Simulation summary

## rhombohedral ordered Sr2NBr0.5I0.5 (space group R-3m, no. 166), neutral Sr_i, supercell size: 32 atoms
AM05 results
net spin magnetic moment per cell: 1.986 μ_B
largest local magnetic moment (spin contribution): 0.231 μ_B

## rhombohedral TlSrSCl (space group R3m, no. 160), N_S, 1 out of 7
PBEsol+SOC results
net spin magnetic moment per cell: 0.997 μ_B
max. abs. orbital moment on a single atom: 0.002 μ_B